Calculated properties

B2NP (space group Pmc21), (1 1 0) face, slab thickness = 5.0 Å
functional: WC
calculated band gap: 2.18 eV

In8AuY2 (space group Cmmm), La_Y, site fraction 1/6
functional: DFT (PBEsol)
lattice parameter a: 6.635 angstrom
b lattice parameter: 6.642 angstrom
lattice parameter c: 11.99 angstrom
⟨d⟩ from the doped site to its 13 NNs: 3.328 angstrom
relative change in volume per atom: 1.055 %

Zr6HfMg (space group P4/mmm), Y_Zr (next to 4 Hf and 8 Zr), site fraction 1/24
functional: DFT (PBEsol)
mean density of states in a window of roughly ±0.4 eV centred on EF: 1.189 states/eV per atom

Hf3RuZn2, (110) film, about 9 Å thick
functional: hybrid DFT (HSE06)
work function Φ: 4.41 eV

Ir5Mn (space group Cmmm), (0 1 0) face, slab thickness = 11.4 Å
functional: DFT (PBEsol)
magnetic moment per atom: 0.30 μB per atom

Co8V (space group I4/mmm)
functional: MACE-MPA-0 (machine-learned potential)
bulk elastic modulus: 214 GPa

In2ZnPdPt2Hf3 (space group Amm2), (0 1 0) face, slab thickness = 6.4 Å
functional: HSE03
work function Φ: 4.28 eV

Sn4Rh (space group P4/nbm), (1 0 0) face, slab thickness = 12.6 Å
functional: MS0
remark: doubtful: it includes the strain energy of another functional's geometry
surface energy γ: 1.05 J/m2

Ca5PdAg4 (space group P4/mmm)
functional: PET-OMAD-S (machine-learned potential)
remark: without LO-TO splitting
highest Γ-point phonon frequency: 218 cm⁻¹

CaBaTe4 (space group P4/nbm)
functional: SCAN0
calculated band gap: 1.74 eV

RbNaLiAsCl6 (space group R3)
functional: DFT (r2SCAN)
remark: doubtful
directional harmonic mean hole mass ⟨1/mh*⟩⁻¹: 5.319 m_0

NbYSi (space group I4/mmm), (1 0 0) face, slab thickness = 3.9 Å
functional: HISS
mean density of states in a window of roughly ±0.2 eV centred on EF: 1.105 states/eV per atom

Sr2SbBr (space group R-3m), (11-20) face, slab thickness = 11.9 Å
functional: BEEF-vdW
surface energy γ: 0.57 J/m2

AlAuLa (space group Imm2)
functional: PET-MAD-S 1.6 (machine-learned potential)
softest optical mode frequency at q = 0 (negative if unstable): 38.99 cm⁻¹

Ta3Ti3Si4 (space group C2), neutral V_Ti (site 2 of 2), 30 atoms/cell
functional: DFT (PBEsol)
remark: doubtful: it relaxed to a cell whose proportions differ from the given one's by over 8%
mean density of states in a window of roughly ±0.4 eV centred on EF: 0.474 states/eV per atom

GaTi3C (space group C2/m)
functional: DFT (PBEsol)
remark: without LO-TO splitting
highest Γ-point phonon frequency: 654 cm⁻¹

L12 AgPt3 (space group Pm-3m)
functional: MS-B86bl
mean density of states in a window of roughly ±0.4 eV centred on EF: 0.861 states/eV per atom

NaCrF6 (space group Fm-3m), (001) surface, 12.2 Å film
functional: r2SCAN+rVV10
degree of spin polarisation around EF: 100 %
maximum local spin moment: 0.993 μB

AlCo2Ti2 (space group P4/mbm)
functional: DFT (PBEsol)
cell volume per atom: 13.3 A^3/atom

Ge11Si (space group C2), neutral V_Si, 48-site supercell, μ_Si at the Si-rich limit
functional: hybrid DFT (HSE06)
remark: doubtful: it includes the strain energy of another functional's geometry
formation energy E_f: 3.42 eV

Ca3S5O (space group Imm2)
functional: hybrid DFT (HSE06)
cell volume per atom: 22.6 A^3/atom

HfRhPdSn (space group F-43m), (110) surface, 6.9 Å film
functional: r2SCAN+SOC
work function Φ: 4.17 eV

Ag2BaGe2 (space group I4/mmm), Ga_Ge, 10% Ga doping
functional: HSEsol
mean density of states in a window of roughly ±0.4 eV centred on EF: 0.311 states/eV per atom

Al12Co (space group Im-3)
functional: OFR2
mean density of states in a window of roughly ±0.4 eV centred on EF: 0.393 states/eV per atom